DFT results

WC run on TaRu3 (space group Pm-3m) finished: electronic density of states near the Fermi level (within about 0.2 eV) = 1.151 states/eV per atom, average electron speed at the Fermi level = 4.686 10⁵ m/s
r2SCAN+D3(BJ) run on HfZrS4 (space group P1) finished: density = 4.909 g/cm3, average nearest-neighbor distance = 2.539 Å, length of lattice vector a = 6.891 Å, b lattice parameter = 7.295 Å, lattice parameter c = 11.27 Å
PBE run on SnSSe, two-dimensional crystal (remark: doubtful) finished: conduction band minimum below the vacuum level = 5.34 eV
PBE+U run on CuPd8Eu3As6 (space group C2/m) finished: volume = 18.8 Å³ per atom